Computed values

compound	functional	remark	result
substitutional Co on the B site (Co_B) in freestanding monolayer h-BN	r2SCAN+rVV10	depends on the cell's size; a lower bound, as the guest's own compounds aren't counted; not checked against measurements	formation energy when neutral (B-rich, with Co from hcp Co) 6.38 eV; formation energy when neutral (N-rich, with Co from hcp Co) 3.70 eV
free-standing 2H-MoS<sub>2</sub> ML with Y at one Mo site and an H atom adsorbed beside it	r2SCAN+rVV10	the same atoms are lower as another defect; not checked against measurements	formation energy when neutral (from hcp Y, H2 gas and bcc Mo) 1.00 eV
an adatom of Pd on free-standing monolayer 1T-PtS2	r2SCAN+rVV10	not checked against measurements	formation energy when neutral (from fcc Pd) 1.71 eV
GaS (monolayer, freestanding) with CH in place of one sulfur atom	r2SCAN+rVV10	not checked against measurements	formation energy when neutral (from graphite, H2 gas and α-S) 3.15 eV
free-standing 2H-WSe<sub>2</sub> ML with Ru at one W site and an H atom adsorbed beside it	r2SCAN+rVV10	the same atoms are lower as another defect; a lower bound, as the guest's own compounds aren't counted; not checked against measurements	formation energy when neutral (W-rich, with Ru from hcp Ru and H from H2 gas) 2.63 eV; formation energy when neutral (Se-rich, with Ru from hcp Ru and H from H2 gas) 1.00 eV
Li adatom on a freestanding 1T-phase HfS<sub>2</sub> monolayer	HSE	depends on the cell's size; not checked against measurements	formation energy when neutral (from bcc Li) -1.03 eV
vanadium on Ti's site in free-standing monolayer TiS3	rev-vdW-DF2	not checked against measurements	formation energy when neutral (from bcc V and hcp Ti) 1.48 eV
in-layer Cu interstitial defect in free-standing ML 1T-PtSe<sub>2</sub>	r2SCAN+rVV10	the same atoms are lower as another defect; not checked against measurements	formation energy when neutral (from fcc Cu) 2.24 eV